intermetallic Mg2Pd4Pt3 (C2/m, No. 12) / r2SCAN meta-GGA / CIE 1976 lightness 83 / a* value 0.00 / b* 3 / C* (CIELAB color) 3